We ran hybrid DFT (HSE06) on the (101̄0) Li₃CeBi₂ surface in P3̄m1, #164 (12.1 Å thick layer) and found that its CBM depth below vacuum is 3.66 eV.
When Ta_In in chalcopyrite copper indium ditelluride (substitution level 1/8) is calculated with DFT (r2SCAN), the substitutional energy is 2.09 eV.
When Ga_Zn in La₆CoZn₂ in P6̄2m, #189 (substitution level 1/6) is calculated with DFT (r2SCAN), the electronic DOS in a window of about ±0.4 eV centered on the Fermi energy is 1.147 states/eV per atom.
We ran r2SCAN+rVV10+SOC on the (100) surface of Pb2SeTe in Pmmn (13.3 Å film) (remark: doubtful: it includes the strain energy of another functional's geometry) and found that its E_surf is 0.37 J/m².
We ran DFT-PBEsol on Y₂CrCo₂Al in C2/m, #12 (remark: doubtful: the cell and its end members may not have kept one structure) and found that its ΔH_mix relative to Y₂Cr₃Al (R3̄m) and Y₂Co₃Al (R3̄m) is 18.32 meV atom⁻¹.
When the (110) surface of BeTlCl3 in C2/m (6.8 Å film) is calculated with hybrid DFT (HSE06), the VBM depth below vacuum is 7.75 eV.
When Cl_Tc⁰ in TcF₂Cl₂ in Cmmm, #65 (cell size N_atoms = 30) is calculated with r2SCAN+rVV10, the largest displacement magnitude among host-lattice atoms is 0.277 angstrom.
When Nb_Cu in Cu₃AsS₄ in P4̄3m, #215 (substitution level 1/12) is calculated with DFT (r2SCAN), the substitutional energy is -1.35 eV.